| Compound | System | Method | Remark | Result |
|---|---|---|---|---|
| slab model of the orthorhombic Pca21 ZrO$_2$ (110) surface (free-standing, 8 cation layers) | polar c axis, 1 O adsorbed as peroxide per 37 Å² cell on each surface | r²SCAN+rVV10 | not checked against measurements; the k-mesh can miss a band edge | ionization energy averaged over both surfaces 6.15 eV; mean electron affinity of the two faces 2.48 eV; computed bandgap energy (counting any surface states) 3.67 eV |
| free-standing Hf$_{0.5}$Zr$_{0.5}$O$_2$ slab (parent phase: non-polar orthorhombic Pbcn, orientation: (110), cation layers: 3) | 5.0 x 5.7 x 5.2 Å reference cell for hkl, interleaved Hf and Zr planes, uncovered surfaces | r²SCAN+rVV10 | the same calculation in HSE06 missed its lab check; the k-mesh can miss a band edge | mean bulk-based ionization potential (IP) of the top and bottom surfaces 6.94 eV |
| slab model of the tetragonal HfO$_2$ (101) surface (P42/nmc, free-standing, 10 cation layers) | 3.6 x 3.6 x 5.2 Å reference cell for hkl, uncovered surfaces | one-shot HSE06 on r²SCAN+rVV10 orbitals and geometries | not checked against measurements; the k-mesh can miss a band edge | ionization energy averaged over both surfaces 7.90 eV; mean electron affinity of the two faces 1.95 eV; computed bandgap energy (counting any surface states) 5.95 eV |